Calculations on rubidium lithium iodide (RbLiI2) (Immm) with vdW-DF yield an average electron effective mass of 0.33 mₑ.
Calculations on GaAl3As2PSb (Pm) with LDA (remark: doubtful: the gap is so narrow that the bands may be inverted) yield an average electron effective mass of 0.08 mₑ.